{"formula": "Li5Sb", "sg": "R32", "xc": "WC", "mean density of states in a window of roughly ±0.2 eV centred on EF [states/eV per atom]": 0.397}
{"formula": "NbWO4", "sg": "Cmmm", "xc": "LAK", "mean density of states in a window of roughly ±0.2 eV centred on EF [states/eV per atom]": 0.474}
{"formula": "NbO2", "sg": "I41/amd", "xc": "DFT (r2SCAN)", "mean density of states in a window of roughly ±0.2 eV centred on EF [states/eV per atom]": 0.239}
{"formula": "Sn2Si2CGe3", "sg": "R3m", "case": "-2% biaxial strain in the (0001) plane", "xc": "DFT (PBE)", "mean density of states in a window of roughly ±0.2 eV centred on EF [states/eV per atom]": 0.119}
{"formula": "Ti4CrN5", "sg": "R-3m", "xc": "DFT (PBE)", "mean density of states in a window of roughly ±0.2 eV centred on EF [states/eV per atom]": 0.432, "spin polarization near EF [%]": -4.08, "maximum local spin moment [Bohr magnetons]": 2.266}
{"formula": "hexagonal MnNiGe", "sg": "P63/mmc", "case": "+3% uniaxial strain along [1-100], other dimensions held", "xc": "DFT (PBE)", "mean density of states in a window of roughly ±0.2 eV centred on EF [states/eV per atom]": 0.722, "spin polarization near EF [%]": -22.76, "maximum local spin moment [Bohr magnetons]": 3.027, "strain energy per atom [meV atom⁻¹]": 7.769, "stress along the uniaxial loading direction (positive for tension) [GPa]": 6.621}
{"formula": "BaSrMo2O6", "sg": "P4/mmm", "case": "-2.4% biaxial strain in the (001) plane", "xc": "DFT (PBEsol)", "mean density of states in a window of roughly ±0.2 eV centred on EF [states/eV per atom]": 0.334, "mean biaxial stress (tension positive) [GPa]": -12.48}
{"formula": "RuNiSi4", "sg": "R-3m", "case": "at 7.5 GPa", "xc": "DFT (r2SCAN)", "mean density of states in a window of roughly ±0.2 eV centred on EF [states/eV per atom]": 0.294}
{"formula": "ordered ReTe1.5S0.5", "case": "two-dimensional structure", "xc": "DFT-LDA", "mean density of states in a window of roughly ±0.2 eV centred on EF [states/eV per atom]": 0.236}
{"formula": "D022 TaAl3", "case": "on the lattice of MoAl3", "xc": "RPBE+SOC", "mean density of states in a window of roughly ±0.2 eV centred on EF [states/eV per atom]": 0.142}
{"formula": "Si7C", "sg": "Amm2", "case": "-3.6% biaxial strain in the (001) plane, other dimensions held", "xc": "GFN1-xTB (tight binding)", "mean density of states in a window of roughly ±0.2 eV centred on EF [states/eV per atom]": 0.159, "strain energy per atom [meV atom⁻¹]": 35.24, "mean biaxial stress (tension positive) [GPa]": -9.012}
{"formula": "Pt2GeSi", "sg": "P21", "xc": "DFT (PBEsol)", "mean density of states in a window of roughly ±0.2 eV centred on EF [states/eV per atom]": 0.229}